DFT results

Task: estimate the r²SCAN result for Ta3MnFe8 (R3m).
Answer: mean atomic volume 13.2 A^3/atom

Task: estimate the r2SCAN+rVV10 result for triclinic Pb$_{9}$TiO$_{11}$ (P1, triclinic) (no spin).
Answer: mean atomic volume 18.2 A^3/atom

Q: What does r²SCAN give for Y16CoSi31 (Fmm2)?
A: The mean atomic volume is 19.0 A^3/atom.

Task: estimate the r²SCAN result for triclinic MgSi$_{24}$O$_{48}$ (P1, triclinic) (no spin).
Answer: mean atomic volume 13.2 A^3/atom

Task: estimate the r²SCAN result for rhombohedral La$_{3}$BiS$_{6}$ (R$\bar{3}$, rhombohedral).
Answer: mean atomic volume 29.7 A^3/atom

Q: What does r²SCAN give for rhombohedral Ti$_{2}$F (R$\bar{3}$m, rhombohedral)?
A: The mean atomic volume is 13.4 A^3/atom.

Task: estimate the B3LYP result for monoclinic Ga$_{32}$O$_{47}$S (C2, monoclinic).
Answer: mean atomic volume 10.1 A^3/atom

Task: estimate the r2SCAN+U result for triclinic CdNi$_{8}$Co$_{3}$(PO$_{4}$)$_{8}$ (P1, triclinic).
Answer: mean atomic volume 11.1 A^3/atom